Simulation summary

I-precovered Mo(110) (5.3 I per nm²) with adsorbed COOH, supercell area of 1.12 nm² by rev-vdW-DF2 → net adsorbate charge (Bader partitioning of the electron density) -0.88 e, adsorption-induced work function shift Δφ 0.06 eV, highest harmonic vibrational frequency of the adsorbate 3558 cm^-1
Si dangling bond backed by two C and one N near the nitrided SiO$_2$/4H-SiC(11$\bar{2}$0) interface, 0.6 Å into the 4H-SiC from interface 1, total charge 0, reaction: Si• + H2O → Si-OH + H by r2SCAN + harmonic transition-state theory (remark: one path at one site in one model; the bonds that change differ from those named; only H's modes are counted; no tunnelling; not checked against measurements) → KIE (k$_H$/k$_D$) of the reverse reaction at 125 °C 1.3